Crystal  Case  Functional  Remark  Shortest bond from adsorbate F to surface Ga [Å]  Shortest bond from adsorbate W to surface H [Å]  Largest change in W-F bond length on adsorption [Å]
WF6 adsorbed on GaN(0001), with H on three in four of the top Ga atoms  coverage 0.95 per nm², intact  r²SCAN+rVV10  the slab has an unscreened polarization field; a bond of the surface opens  2.05  1.85  0.142